Simulation summary

DFT-r2SCAN predicts that Ba2Ta6O15(SeO3)2 (C2/m) has an average phonon frequency of the Ba atoms of 92 cm-1, an average phonon frequency of the Ta atoms of 189 cm-1, an average phonon frequency of the Se atoms of 260 cm-1 and an average phonon frequency of the O atoms of 434 cm-1.
r²SCAN+U gives Mn₂Ge₃O₈ (C2/m) (at a temperature of 300 K) a phonon frequency at 50% of cumulative κ_lat (grain size 100 nm) of 95 cm-1 and a phonon frequency at 90% of cumulative κ_lat (grain size 100 nm) of 253 cm-1.
DFT-r2SCAN predicts that holmium pentaphosphide (P2₁/m) (at a temperature of 600 K) has a phonon thermal conductivity in the a direction inside one 100 nm grain of 2.0 W/mK, a lattice thermal conductivity κ_L of an individual 100 nm crystallite along the b axis of 3.0 W/mK and a single-grain lattice thermal conductivity κ_l (c axis, 100 nm grain) of 2.4 W/mK.
HSE06+SOC gives electrons in Ba3Ga2Ge4O14 (P321) a maximum PF/τ at 300 K of 2.5 ×10¹⁰ W/(m K² s), a maximum PF/τ at 600 K of 6.9 ×10¹⁰ W/(m K² s) and a maximum PF/τ at 900 K of 13 ×10¹⁰ W/(m K² s).
r²SCAN+SOC gives electrons in BaCdSbF (P4/nmm) (remark: The undoped crystal's own electrons and holes change the coefficient by 10 μV/K or more up to 10¹⁸ per cm³ at 600 K and up to 10¹⁹ at 900 K, and the second set's often at heavier doping and lower temperature too. Those values hang on the gap, and on giving electrons and holes the same relaxation time. r2SCAN usually makes a gap too narrow. HSE06 gives these bands a gap of 0.65 eV) a Seebeck coefficient S at T = 900 K and doping concentration 1e+18 cm⁻³ of -146 μV K⁻¹, a Seebeck coefficient S at T = 900 K and doping concentration 1e+19 cm⁻³ of -230 μV K⁻¹ and a Seebeck coefficient S at T = 900 K and doping concentration 1e+20 cm⁻³ of -114 μV K⁻¹.
r²SCAN+rVV10 predicts that Cu2HgSiTe3S (Cm) has an average phonon frequency of the Cu atoms of 120 cm-1, an average phonon frequency of the Hg atoms of 59 cm-1, an average phonon frequency of the Si atoms of 324 cm-1, an average phonon frequency of the Te atoms of 118 cm-1 and an average phonon frequency of the S atoms of 255 cm-1.
DFT-r2SCAN gives half-Heusler ThNiSn a one-dimensional r.m.s. amplitude of vibration of thorium atoms at 298 K of 0.070 Å, a one-dimensional r.m.s. amplitude of vibration of nickel atoms at 298 K of 0.095 Å and a one-dimensional r.m.s. amplitude of vibration of tin atoms at 298 K of 0.076 Å.
HSE06+SOC gives holes in sodium triphosphate (C2/c) (remark: The holes are so heavy that they may hop rather than move in bands, which the calculation assumes) a Seebeck coefficient S at T = 300 K and doping concentration 1e+18 cm⁻³ of 808 μV K⁻¹, a Seebeck coefficient S at T = 300 K and doping concentration 1e+19 cm⁻³ of 610 μV K⁻¹, a Seebeck coefficient S at T = 300 K and doping concentration 1e+20 cm⁻³ of 411 μV K⁻¹ and a Seebeck coefficient S at T = 300 K and doping concentration 1e+21 cm⁻³ of 212 μV K⁻¹.